Computed values

Task: estimate the PET-MAD-S 1.6 (machine-learned potential) result for monoclinic C7 Hf4 Nb3 (C2/m).
Answer: volume 11.8 Å³/atom